DFT results

[r²SCAN+rVV10] Fm-3m LaMg3(110) on F-43m AlP(110): shortest distance across = 2.68 Å, interface dipole = -0.97 eV
[r²SCAN+rVV10] body-centered cubic Mo(111) on orthorhombic Sr₃As₄(010): shortest distance across = 2.48 Å, interface dipole = 0.76 eV
[r²SCAN+rVV10] rutile-type RuO₂(100) on cubic ZnS(110): shortest distance across = 1.97 Å, interface dipole = 0.18 eV
[r²SCAN+rVV10] trigonal IrGe₄(101̄1) on tetragonal AlGaAs₂(100) [zincblende (110)]: shortest distance across = 2.45 Å, interface dipole = 0.21 eV
[r²SCAN+rVV10] cubic InAs(110) on hexagonal CrSi₂(101̄0): shortest distance across = 2.49 Å
[r²SCAN+rVV10] Fd-3m LaRu2(111) on P63mc BeO(0001)A: shortest distance across = 2.22 Å, interface dipole = 0.15 eV
[r²SCAN+rVV10] full-Heusler Co₂FeAl(100) on orthorhombic InGaN₂(100) [wurtzite (11-20)]: shortest distance across = 1.89 Å, interface dipole = -0.74 eV
[r²SCAN+rVV10] CsCl-type PrMg(110) on orthorhombic P(010): shortest distance across = 2.69 Å, interface dipole = -1.03 eV
[r²SCAN+rVV10] body-centered cubic Nb(111) on tetragonal LaOF(101): shortest distance across = 2.05 Å, interface dipole = 1.49 eV
[r²SCAN+rVV10] monoclinic Ta₂Se₃(101̄) on γ-Mg₂GeO₄(110): shortest distance across = 2.16 Å, interface dipole = 0.80 eV
[r²SCAN+rVV10] orthorhombic PtSi(011) on hexagonal Al₅C₃N(0001): shortest distance across = 1.92 Å, interface dipole = 2.04 eV
[r²SCAN+rVV10] hexagonal Ta₂AlC(0001) on tetragonal PtS(101): shortest distance across = 2.35 Å, interface dipole = -0.25 eV
[r²SCAN+rVV10] D03 LaMg₃(110) on orthorhombic CaCl₂(010): shortest distance across = 2.55 Å, interface dipole = -0.53 eV
[r²SCAN+rVV10] tetragonal MnIr(101) on zircon-type NbBO₄(110): shortest distance across = 1.91 Å
[r²SCAN+rVV10] Pm-3m ScRh3(111) on P3221 SiO2(10-10): shortest distance across = 2.04 Å
[r²SCAN+rVV10] R-3m Bi(01-12) on I4/mmm CsAuCl3(001): shortest distance across = 3.45 Å, interface dipole = -0.11 eV
[r²SCAN+rVV10] 1T-PtTe₂(0001) on rhombohedral Ti₂O₃(0001): shortest distance across = 2.65 Å
[r²SCAN+rVV10] orthorhombic Nb₃B₄(001) on orthorhombic AlInN₂(010) [wurtzite (10-10)]: shortest distance across = 2.12 Å, interface dipole = -0.13 eV
[r²SCAN+rVV10] cubic ScS(100) on orthorhombic InS(100): shortest distance across = 2.38 Å, interface dipole = -2.74 eV
[r²SCAN+rVV10] H-phase Ti₂AlN(0001) on tetragonal InGaSb₂(100) [zincblende (110)]: shortest distance across = 2.52 Å, interface dipole = 0.61 eV
[r²SCAN+rVV10] CsCl-type ErMg(110) on bixbyite Gd₂O₃(110): shortest distance across = 2.12 Å, interface dipole = 2.59 eV
[r²SCAN+rVV10] orthorhombic TiSi(210) on wolframite-type ZnWO₄(010): shortest distance across = 2.01 Å, interface dipole = 0.33 eV
[r²SCAN+rVV10] cubic ZrN(100) on orthorhombic AlGaN₂(010) [wurtzite (10-10)]: shortest distance across = 2.23 Å, interface dipole = -2.11 eV
[r²SCAN+rVV10] orthorhombic Ir₂Si(010) on cubic ZnS(110): shortest distance across = 2.36 Å, interface dipole = 0.03 eV